At the PET-OMAD-S (machine-learned potential) level, TiV2CN2 [I4mm, no. 107] shows a bulk elastic modulus of 272 GPa.
At the vdW-DF-cx level, LaSb2O4Br [P4/mmm, no. 123] shows a bulk elastic modulus of 77 GPa.
According to PBEsol, ZrTiSi [P4/nmm, no. 129] has a bulk elastic modulus of 142 GPa.
At the PBEsol level, Y4O [Pm-3m, no. 221] shows a bulk elastic modulus of 66 GPa.